According to r2SCAN on HSE06 geometries, Ru on the Al site in wurtzite aluminium nitride in P63mc (charge -2, spin 3/2, about C3v symmetry, nucleus: Al with 4 N at 1.81 to 1.92 Å, 3.1 Å from the atom with the most spin, mean of 6 alike) (remark: the isotropic part lacks core polarization) has an a_iso(²⁷Al) of -0.86 MHz and an axial part b of the aluminum-27 hyperfine interaction (A∥ = A_iso + 2b) of 0.55 MHz.